Computed values

cubic Ba2GaSn6 (space group Fm-3m) / HSE12 / DOS near EF (about ±0.4 eV): 0.370 states/eV per atom
As3Se4, Sb on the As site (site 1 of 2) in a sheet, site fraction 1/12 / HSE06 / substitution energy E_sub: -0.24 eV
V5Rh4Pd (space group P4/mmm), Ni substituting for Rh (site 1 of 2), 12.5% Ni / HSE06 / DOS near EF (about ±0.4 eV): 0.738 states/eV per atom
cubic Ti2WAl (space group Fm-3m), (110) surface plane, d_slab = 11.1 Å / HSE06 (remark: doubtful: it includes the strain energy of another functional's geometry) / surface energy per unit area: 2.45 J/m2
BaAgSF (space group P4/nmm) / HSE06 / V/N: 21.2 Å³/atom
ZnAl3 (space group C2/m), (010) surface, 5.6 Å film / r2SCAN / WF: 4.35 eV
monoclinic Ag5Hg4P8Cl5 (space group C2/m), neutral Ag vacancy defect (3-fold site), 44-atom supercell, referenced to the pure elements / r2SCAN / formation energy E_f: 1.34 eV
hexagonal Hf4AlC2Te (space group P-6m2) / r2SCAN / DOS near EF (about ±0.4 eV): 0.250 states/eV per atom
tetragonal BaMn2Ge2 (space group I4/mmm), (101) surface plane, d_slab = 11.5 Å / HISS / magnetization M: 1.60 Bohr magnetons per atom
tetragonal B3N2P (space group I-4m2), (100) surface plane, d_slab = 6.9 Å / r2SCAN / surface energy per unit area: 1.30 J/m2
tetragonal Mn3Pt12Ga (space group P4/mmm) / MACE-MPA-0 (machine-learned potential) / ΔHf: -0.39 eV/atom
trigonal HfNbWC3 (space group P3m1), (11-20) surface plane, d_slab = 7.9 Å / HSE06 (remark: doubtful: it includes the strain energy of another functional's geometry) / surface energy per unit area: 3.17 J/m2
CoCuAl4 (space group P3m1), Si substituting for Al (next to 9 Al and 3 Cu), 1 in 16 / PBEsol+DMFT / largest screened d-shell local moment in the paramagnetic phase: 0.356 μB / largest instantaneous d-shell magnetic moment: 1.387 μB
orthorhombic Y3Ni (space group Pnma), (110) surface plane, d_slab = 8.3 Å / PBEsol / WF: 3.20 eV
Ag5Al2 (space group R-3m), (10-11) surface, 10.0 Å film / vdW-DF3-opt1 (remark: doubtful: the cells may differ in a second way, such as a distortion that only some of them made, so their differences needn't come from the stated change) / WF: 4.54 eV
Fe2RuSn3 (space group Imma) / HSE06 / theoretical electronic band gap: 0.00 eV
monoclinic Zr2Ta2MoC5 (space group Cm), P on the C site (next to 6 Ta), site fraction 1/15 / PBEsol / substitution energy E_sub: 1.20 eV
orthorhombic BaHg2 (space group Imma), (110) surface plane, d_slab = 6.5 Å / PBEsol / surface energy per unit area: 0.63 J/m2
tetragonal Mn3N2 (space group I4/mmm), Ca on the Mn site (5-fold site), site fraction 1/24 / r2SCAN (remark: doubtful: it includes the strain energy of another functional's geometry) / substitution energy E_sub: -0.28 eV
tetragonal CoSn4 (space group P4/nbm) / r2SCAN+rVV10 / DOS near EF (about ±0.2 eV): 0.396 states/eV per atom
orthorhombic Ba2IrPdIn4 (space group Amm2), (010) surface plane, d_slab = 9.0 Å / PBEsol / DOS near EF (about ±0.2 eV): 0.583 states/eV per atom
orthorhombic CaCr2B6 (space group Immm), neutral Ca antisite on the Cr site, cell size N_atoms = 27 / r2SCAN+rVV10 / DOS near EF (about ±0.4 eV): 0.348 states/eV per atom
SrYCr2O8 (space group I-4m2), neutral Cr vacancy (site 1 of 2), 36-atom cell, from the pure elements / r2SCAN (remark: doubtful: it includes the strain energy of another functional's geometry) / formation energy E_f: 12.25 eV
orthorhombic WMoRh2 (space group Pmm2), neutral Rh vacancy defect (site 2 of 2), 32-atom supercell, referenced to the pure elements / SevenNet-l3i5 (machine-learned potential) / formation energy E_f: 2.37 eV